Computed values

Compound & Symmetry & Case & Functional & Enthalpy per atom referenced to the NiAs-type polymorph [meV per atom] \\
\hline
calcium telluride & P63/mmc & pressure 1.5 GPa, wurtzite (B4) input structure & r2SCAN meta-GGA & 164.8 \\